Calculated properties

With PBE0-D3(BJ)//ωB97X-D3(BJ), we obtain for the gas-phase dissociative ionization e⁻ + ZnEt(NEt2) → ZnEt + NEt2⁺ (rearranged) + 2 e⁻ (remark: not checked against measurements) a 0 K thermochemical limit for the reaction of 8.02 eV.
Calculations on a Ga atom (bonded to 4 O; 3.89 Å from the defect) at an O vacancy holding one H (charge +1; as H on metal; the missing O was bonded to 1 In and 2 Ga; nearest metals Ga at 1.7 Å, In at 2.2 Å, Ga at 2.5 Å, Zn at 3.0 Å and Ga at 3.5 Å) in InGaZnO4 (amorphous, low density, 5.53 g/cm³) with HSE06 on r²SCAN geometries (remark: such values missed their lab check; a learned potential made the glass) yield a gallium-71 quadrupolar coupling C_Q of -10.7 MHz.